| formula | symmetry | system | functional | result |
|---|---|---|---|---|
| MoSSe | Imm2 | 2D sheet, 2 layers thick | PBE+D3(BJ) | hole mass (harmonic mean over directions) 1.206 m_e |
| Y2CaSe4 | Fd-3m | - | DFT (PBE) | hole mass (harmonic mean over directions) 0.695 m_e |
| double perovskite Ca2O6WZn | - | - | DFT-LDA | hole mass (harmonic mean over directions) 0.765 m_e |
| delta-GaSe | - | 2D sheet, 4 layers thick | DFT-LDA | hole mass (harmonic mean over directions) 1.778 m_e |
| Ga4Se3Te | Cm | - | PBE+D3(BJ) | hole mass (harmonic mean over directions) 0.181 m_e |
| 4H-CdI2 | P63mc | 2D sheet, 2 layers thick | PBE+D3(BJ) | hole mass (harmonic mean over directions) 0.631 m_e |
| CdMg3Se6Zn2 | P3m1 | - | r²SCAN+D4 | hole mass (harmonic mean over directions) 0.526 m_e; energy of mixing from CdZn5Se6 and CdMg5Se6 in the P3m1 structure 14.09 meV/atom |
| Cd2S8SeTeZn8 | Pm | - | DFT (PBEsol) | hole mass (harmonic mean over directions) 0.314 m_e; energy of mixing from CdZn4S4Te and CdZn4S4Se in the R3m structure 0.489 meV/atom |